Calculated properties

Sr<sub>2</sub>AlBiO<sub>6</sub> [I4/m] was studied in OFR2, where its volume equals 12.5 Å³/atom.